Simulation summary

crystal  space group  system  method  result
Zr5Al2C3  R-3m  -  PBEsol  N(E) within ~0.4 eV of E$_{F}$ 0.353 states/eV per atom
Ag3In4Sb  Pm  -  PW91  N(E) within ~0.4 eV of E$_{F}$ 0.355 states/eV per atom
FeCoPdNi  Pmmm, no. 47  Cu substituting for Co, Cu doping level: 25%  PBEsol  N(E) within ~0.4 eV of E$_{F}$ 0.788 states/eV per atom; spin polarization near the Fermi level -54.85 %; total spin magnetic moment of the cell 20.52 μB; maximum atom-resolved spin moment 2.891 μB
Na  Im$\bar{3}$m, no. 229  -  PBE  N(E) within ~0.4 eV of E$_{F}$ 0.468 states/eV per atom